Formula	Symmetry	System	Method	Remark	Result
Al7 In1 N8	Cm	platinum-on-aluminum substitution (PtAl), an ordered alloy, on the 2a site with 4 N neighbours at a mean 1.91 Å	r²SCAN	this charge state isn't settled	Bader charge of the Pt atom in charge state -1 0.33 e
galena (lead sulphide)	-	platinum-on-lead substitution (PtPb)	r2SCAN+rVV10	-	Bader charge of the Pt atom in charge state +2 0.60 e; Bader charge of the Pt atom in charge state 0 0.31 e; Bader charge of the Pt atom in charge state -2 -0.26 e
c-boron monoarsenide	-	platinum-on-boron substitution (PtB)	r²SCAN	-	Bader charge of the Pt atom in charge state +1 -0.48 e; Bader charge of the Pt atom in charge state 0 -0.59 e; Bader charge of the Pt atom in charge state -1 -0.70 e
cubic scandium(III) oxide	Ia3̄	platinum interstitial (Ptᵢ)	r²SCAN	the guest may have taken a host atom's site	Bader charge of the Pt atom in charge state -2 -0.97 e